| Compound | Space group | Case | Method | Remark | Result |
|---|---|---|---|---|---|
| Al₃GaSc₃N₇ | R3m, rhombohedral | - | PBEsol | - | formation energy -1.45 eV/atom |
| Mo₂NbO₆ | P4₂/mnm, tetragonal | -1.5% biaxial strain in the (100) plane | PBEsol | - | density of states within about 0.4 eV of the Fermi level 0.415 states/eV per atom; energy relative to the unstrained cell 3.729 meV/atom; mean in-plane stress, positive in tension -3.478 GPa |
| C6H4N2S4 | P21/c | - | LDA | doubtful: the gap is so narrow that the bands may be crossed or inverted | computed smallest direct gap 0.116 eV |
| ordered MnSe₀.₅S₀.₂₅Te₀.₂₅ | I4̄2m, tetragonal | on the lattice of Zn4Se2STe | r2SCAN | - | density of states within about 0.2 eV of the Fermi level 0.180 states/eV per atom; spin polarisation near the Fermi level -56.30 %; largest spin moment on one atom 4.419 μB |
| CBrN | Imm2, orthorhombic | - | HSE06+D3 | - | volume 25.7 Å³/atom |
| Li3TaS3Te | R3m | - | r2SCAN | doubtful | mean electron effective mass 1.79 m_e |
| BP | P63/mmc | +1.5% biaxial strain in the (0001) plane | r2SCAN | - | hole mass (harmonic mean over directions) 0.392 m_e |
| Bi₂TeO₆ | Cmce, orthorhombic | -3% biaxial strain in the (100) plane | MACE-MPA-0+D3(BJ) (machine-learned potential) | - | volume 13.3 Å³/atom |
| L10 GaMn | - | +1% uniaxial strain along [110] | PBEsol | not the ground state | net magnetic moment 0.00 μB/atom |
| In₃Au₄La | P4/mmm, tetragonal | - | HISS | without LO-TO splitting | highest zone-center phonon frequency 182 cm-1 |
| Sr3Ta2HfO9 | P-3m1 | - | revTPSS | - | volume 13.5 Å³/atom |
| Ir (iridium) | - | +3% biaxial strain in the (110) plane | PET-OMAD-S (machine-learned potential) | - | energy relative to the unstrained cell 57.88 meV/atom; mean in-plane stress, positive in tension 20.80 GPa |
| Ti₄CuNi₂Pt | P4mm, tetragonal | - | HSE06 | - | density of states within about 0.2 eV of the Fermi level 0.704 states/eV per atom; elastic constant C11 158.5 GPa; elastic constant C12 164.2 GPa; elastic constant C13 151.2 GPa; elastic constant C33 234.4 GPa; elastic constant C44 44.01 GPa |
| NbC (niobium(IV) carbide) | Immm, orthorhombic | on the lattice of NbB | LAK | - | density of states within about 0.4 eV of the Fermi level 0.382 states/eV per atom |
| FeRuGa | P1 | - | MACE-MPA-0 (machine-learned potential) | - | volume 13.4 Å³/atom |
| Ni₄AgPtFe₂ | P4/mmm, tetragonal | - | PBEsol | - | density of states within about 0.2 eV of the Fermi level 0.957 states/eV per atom; spin polarisation near the Fermi level -67.30 %; largest spin moment on one atom 2.963 μB; magnetocrystalline anisotropy (positive for an easy axis) -0.044 meV/atom; magnetocrystalline anisotropy per volume (positive for an easy axis) -0.584 MJ/m³; orbital moment of the most magnetic element 0.073 μB |